Relaxed structures from a DFT study of the aqueous cleavage of the Sn-O bond of Sn(OH)3-OSn(OH)3 (a cluster model of SnO2) by H3PO4; 3 further explicit waters

They can include metastable forms and fragments. Learned potentials proposed many of the starting structures.

An intermediate (15 H, 14 O, 1 P and 2 Sn atoms, singlet), relaxed in B3LYP-D4 in a continuum of water:
32
pbc="F F F"
O -1.72 -2.279 -0.334
Sn -1.637 -0.658 1.165
O -1.858 0.611 -0.447
O -3.618 -0.565 1.492
O 0.427 -0.565 0.733
Sn 1.841 0.951 0.225
O 2.926 2.527 -0.422
O 1.334 1.62 2.1
O 3.348 -0.257 0.816
O -0.632 0.015 -2.676
P 0.707 -0.787 -2.434
O 1.324 -0.927 -3.892
O 0.429 -2.119 -1.804
O 1.731 0.097 -1.717
O -1.313 -1.996 2.636
O -1.132 1.03 2.458
O 0.155 2.223 -0.452
H -1.779 -3.166 0.061
H -2.768 0.932 -0.545
H -3.861 -1.08 2.278
H 0.869 -1.574 -4.459
H 1.541 2.561 2.214
H 3.768 -0.679 0.05
H -1.172 0.199 -1.84
H -0.91 -2.284 -0.947
H 0.771 -1.429 0.45
H -0.365 -2.164 2.75
H 3.872 2.329 -0.342
H -1.691 1.815 2.33
H -0.147 1.338 2.364
H 0.283 2.563 -1.353
H -0.721 1.717 -0.459

The products' complex (15 H, 14 O, 1 P and 2 Sn atoms, singlet), relaxed in B3LYP-D4 in a continuum of water:
32
pbc="F F F"
O -1.234 -1.665 1.593
Sn 0.251 -0.426 2.279
O 1.584 -1.516 1.147
O 0.655 -1.154 4.104
O -1.21 0.965 2.695
Sn -0.262 -0.525 -2.014
O 0.226 -1.78 -3.501
O 0.541 1.197 -3.126
O 1.711 -0.911 -1.273
O -0.257 0.687 -0.294
P -0.451 2.238 -0.226
O -1.702 2.481 0.694
O 0.818 2.804 0.505
O -0.631 2.895 -1.555
O -2.122 -0.009 -2.562
O 1.606 1.11 2.223
O -1.053 -2.113 -0.84
H -2.115 -1.324 1.818
H 1.368 -2.463 1.172
H -0.051 -1.747 4.407
H -0.432 -1.731 -4.213
H 0.177 2.023 -2.672
H 2.18 -1.615 -1.753
H 1.7 -1.174 -0.249
H -1.616 1.914 1.549
H 1.199 2.169 1.227
H -2.222 0.954 -2.636
H -0.914 1.555 3.408
H 1.511 1.274 -3.132
H 2.488 0.785 1.981
H -1.15 -1.938 0.202
H -0.594 -2.962 -0.957

The reactants' complex (15 H, 14 O, 1 P and 2 Sn atoms, singlet), relaxed in B3LYP-D4 in a continuum of water:
32
pbc="F F F"
O -0.463 -1.37 2.578
Sn 0.041 0.5 2.022
O 1.873 1.325 2.043
O -1.364 1.265 0.76
O 0.786 -0.441 0.254
Sn 1.468 0.255 -1.639
O 3.023 -1.025 -1.674
O 0.015 -0.924 -2.515
O -0.11 1.782 -1.464
O -3.576 -2.889 -0.95
P -2.537 -2.076 -0.28
O -2.485 -2.383 1.263
O -1.064 -2.328 -0.767
O -2.846 -0.541 -0.484
O -0.496 1.48 3.7
O 2.591 1.673 -0.399
O 2.007 1.324 -3.256
H -0.676 -1.405 3.526
H 1.954 2.033 2.704
H -1.921 1.945 1.174
H 2.932 -1.704 -0.986
H 0.372 -1.446 -3.25
H -0.679 1.672 -0.637
H -2.27 0.122 0.006
H -0.716 1.784 -2.224
H -0.692 -1.777 -1.586
H 0.276 -1.265 0.103
H -1.397 1.242 3.973
H 2.372 1.636 0.595
H 2.497 2.599 -0.681
H -1.7 -1.991 1.773
H 2.785 0.928 -3.682

An intermediate (15 H, 14 O, 1 P and 2 Sn atoms, singlet), relaxed in B3LYP-D4 in a continuum of water:
32
pbc="F F F"
O 2.156 0.79 1.548
Sn -0.005 0.421 1.807
O -0.239 2.382 0.908
O 0.085 1.167 3.66
O 0.194 -0.608 0.123
Sn 0.677 0.055 -1.739
O 0.03 2.012 -1.54
O 1.157 0.119 -3.696
O 0.511 -1.545 2.746
O -3.002 -0.057 -0.587
P -2.376 -1.198 -1.497
O -1.242 -0.575 -2.349
O -1.699 -2.221 -0.486
O -3.43 -1.855 -2.311
O 1.344 -2.125 -1.909
O -2.013 0.081 1.827
O 2.54 0.521 -0.97
H 2.402 0.746 0.544
H -1.091 2.799 1.125
H 0.932 1.61 3.829
H -0.795 2.161 -2.028
H 2.076 0.413 -3.806
H 0.253 -2.327 2.226
H 0.861 -2.732 -1.321
H 0.173 -1.686 3.649
H -0.9 -1.742 -0.075
H 1.245 -2.486 -2.807
H -0.178 2.315 -0.144
H -2.625 0.026 0.354
H -2.492 0.645 2.455
H 2.485 1.634 1.899
H 2.964 1.26 -1.435
